We ran DFT (PBEsol) on a 2D slab of TiS2 (remark: doubtful: the gap is so narrow that the bands may be crossed or inverted) and found that its calculated Eg^dir is 0.403 eV. When MnFePtNi in No. 99 is calculated with MACE-MPA-0 (machine-learned potential) (remark: not the ground state), the volume per atom is 13.5 A^3/atom. We ran hybrid DFT (HSE06) on PbCrF4 in No. 12 (remark: doubtful: it includes the strain energy of another functional's geometry) and found that its formation energy is -2.61 eV per atom. We ran DFT (r2SCAN) on Ti2VMo2 in No. 166 (at 2 GPa) and found that its volume per atom is 15.2 A^3/atom. When CuIn4AlTe8 in No. 111 is calculated with DFT (r2SCAN), the volume per atom is 34.2 A^3/atom. We ran DD-r²SCANH on C12H10Cl2CdN2O4 in No. 2 and found that its calculated Eg^dir is 5.550 eV. When RbK2Tl3I6 in C2/m is calculated with MS2, the directionally averaged hole effective mass (harmonic mean) is 1.263 mₑ. We ran DFT (r2SCAN) on TlPbBr3 in No. 62 and found that its volume per atom is 33.9 A^3/atom. We ran WC on Pt5PbP in No. 123 (remark: doubtful: it includes the strain energy of another functional's geometry) and found that its formation energy is -0.25 eV per atom. We ran PBEsol+DMFT on CrNi2In in No. 221 and found that its largest screened d-shell local moment in the paramagnetic phase is 3.392 μB and its instantaneous d-shell moment (maximum over sites) is 3.660 μB. We ran PBEsol+SOC on TiCo in No. 221 and found that its D(E) averaged from about 0.2 eV below to about 0.2 eV above EF is 1.171 states/eV per atom, its largest local magnetic moment (spin contribution) is 0.700 μB and its highest atom-resolved orbital moment mL in absolute value is 0.026 μB. When ordered GeS0.2Se0.4Te0.4 in No. 166 (at 4 GPa) is calculated with r²SCAN+rVV10, the calculated bandgap is 0.00 eV. When ordered LiAuSe0.5S0.5 in No. 12 (+1% biaxial strain in the (010) plane) is calculated with hybrid DFT (HSE06), the calculated Eg^dir is 2.501 eV, the strain energy is 0.397 meV atom⁻¹ and the ⟨σ∥⟩ (tension positive) is 0.409 GPa. We ran PET-MAD-S 1.6 (machine-learned potential) on ordered Sc0.5Ga0.5N in No. 166 (remark: without LO-TO splitting) and found that its highest phonon wavenumber at q = 0 (without LO–TO splitting) is 674 cm^-1. We ran DFT (r2SCAN) on Au3Mg4 in No. 139 and found that its volume per atom is 18.5 A^3/atom. We ran MACE-MPA-0 (machine-learned potential) on Ba3Nb2TiO9 in No. 164 and found that its K0 is 152 GPa.